First-principles data

compound & functional & remark & 0 K dissociation energy [eV] \\
\hline
gas-phase dissociation RuMeF2⁻ → RuF2 + CH3⁻ & ωB97M-V//ωB97X-D3(BJ) & not checked against measurements & 3.86 \\
gas-phase dissociation Si2Me6⁺ → SiMe3⁺ + SiMe3 & ωB97M-V//ωB97X-D3(BJ) & not checked against measurements & 1.75 \\